Q: What does r2SCAN+rVV10 give for the Rb2AgCl3(001) surface (space group #62) (terminated by Ag over Cl, from the bulk band edges)?
A: The EA is 2.94 eV.

Task: estimate the r2SCAN result for vacancy-mediated Cl self-diffusion in rock-salt NaCl (singly positive).
Answer: single-hop diffusion barrier at the shortest hop distance of 3.97 Å 0.81 eV

Task: estimate the HSE06 result for the (101) facet of lanthanum copper oxysulfide (LaCuOS) (space group #129) (terminated by La over CuO, from the bulk band edges).
Answer: EA 0.31 eV

Q: What does r2SCAN on a learned potential's paths give for vacancy-mediated B self-diffusion in iron monoboride (FeB) (space group #63) (path: the easiest that leads in all three directions)?
A: The migration barrier Em for 3D percolation is 3.20 eV.